Computed values

compound  symmetry  theory  bulk modulus B_0 [GPa]  measured
GaAl2As3  Pbca  r2SCAN+rVV10  68  -
TeO3  R-3c  r2SCAN+rVV10  118  -
gamma-TeO2  P212121  r²SCAN  28  TeO2 (paratellurite, P41212): bulk modulus 44.4 GPa (powder, isothermal, diamond anvil cell XRD)
zinc metasilicate  #62  r2SCAN+rVV10  118  ZnSiO3 (clinopyroxene P21/c): bulk modulus 68 GPa (high-pressure phase)